DFT results

Crystal	Space group	Case	Method	Remark	γ_surf [J m⁻²]	measured
orthorhombic Sr-Au-Al compound SrAuAl4	Cmcm, no. 63	(112)-oriented surface	r2SCAN meta-GGA	-	0.89	-
orthorhombic TlPO3	P212121, no. 19	(001)-oriented surface	r2SCAN meta-GGA	-	0.14	-
orthorhombic LiAl2Ti2NbO10	Amm2, no. 38	(100)-oriented surface	r2SCAN meta-GGA	may be polar	1.36	-
tetragonal barium beryllium arsenide (BaBe2As2)	I4/mmm, no. 139	(103)-oriented surface	r²SCAN+rVV10	-	0.63	-
cubic Li-Mg-Ga compound Li2MgGa	F-43m, no. 216	(331)-oriented surface	r2SCAN meta-GGA	-	0.83	-
tetragonal lanthanum copper palladium oxide (La9Cu4Pd5O18)	P4/mmm, no. 123	(001)-oriented surface	r2SCAN meta-GGA	-	0.31	-
orthorhombic ordered Mg0.25Cd0.75Sb2	C222, no. 21	(100)-oriented surface	r²SCAN+rVV10	may be polar	0.64	-
monoclinic Zr-Re compound Zr8Re	C2/m, no. 12	(11-2)-oriented surface	r2SCAN meta-GGA	-	1.76	-
orthorhombic calcium magnesium silicide (CaMgSi)	Pnma, no. 62	(101)-oriented surface	r2SCAN meta-GGA	-	0.91	-
FeO2	P42/mnm	(110) surface	r2SCAN meta-GGA	-	0.45	-
tetragonal magnesium beryllium sulfide (MgBe4S5)	I-4, no. 82	(312)-oriented surface	r²SCAN+rVV10	-	0.78	-
tetragonal yttrium osmium silicide (YOsSi3)	I4mm, no. 107	(110)-oriented surface	DFT (PBEsol)	-	1.78	-
Sc3Se4	Pm-3m	(310) surface	r²SCAN+rVV10	-	0.81	-
tetragonal titanium rhenium boride (Ti2ReB2)	P4/mbm, no. 127	(301)-oriented surface	r2SCAN meta-GGA	-	3.64	-
tetragonal calcium lead selenide (CaPb4Se5)	P4/nmm, no. 129	(001)-oriented surface	r²SCAN+rVV10	-	0.37	-
tetragonal tungsten phosphide (WP)	P42mc, no. 105	(112)-oriented surface	r2SCAN meta-GGA	-	1.89	-
monoclinic ordered NaGa0.5Al0.5Sn2	P21, no. 4	(110)-oriented surface	r2SCAN meta-GGA	-	0.54	-
orthorhombic platinum silver hydride (PtAg2H2)	Cmcm, no. 63	(010)-oriented surface	r²SCAN+rVV10	-	0.24	-
wurtzite AlAs	P63mc, no. 186	(10-10)-oriented surface	r²SCAN+rVV10	-	0.88	-
orthorhombic sodium copper tin germanide (Na3CuSn2Ge2)	Pmmn, no. 59	(100)-oriented surface	r2SCAN meta-GGA	-	0.33	-
Ca3AlO	Pm-3m	(100) surface	DFT (PBEsol)	-	0.78	-
Bi2Ti2O7	P41212	(100) surface	r2SCAN meta-GGA	-	0.69	-
tetragonal barium lanthanum iron oxide (BaLaFeO4)	I4mm, no. 107	(100)-oriented surface	r²SCAN+U	-	1.00	-
monoclinic CdGaAlSiAs4	Pc, no. 7	(230)-oriented surface	r2SCAN meta-GGA	-	0.62	-
rhombohedral platinum telluride (PtTe)	R-3m, no. 166	(0001)-oriented surface	r²SCAN+D4	-	0.28	-
ε-NbN	-	(10-12)-oriented surface	r2SCAN meta-GGA	-	1.84	-
tetragonal Sc-Mn-Ni compound ScMnNi2	P4/mmm, no. 123	(111)-oriented surface	r2SCAN meta-GGA	-	1.52	-
omega-phase Zr	-	(30-31)-oriented surface	r²SCAN+D4	-	2.00	Zr (α (hcp), P63/mmc): mean surface energy = 1.9 J/m²
orthorhombic niobium copper silicide (NbCuSi)	Pnma, no. 62	(210)-oriented surface	r2SCAN meta-GGA	-	2.03	-
rhombohedral TiGeCl6	R3, no. 146	(2-1-13)-oriented surface	r²SCAN+rVV10	-	0.18	-
tetragonal Si2C	P43212, no. 96	(201)-oriented surface	r2SCAN meta-GGA	may be polar	1.86	-
cubic Ga-Sn compound GaSn7	P-43m, no. 215	(221)-oriented surface	r2SCAN meta-GGA	-	0.67	-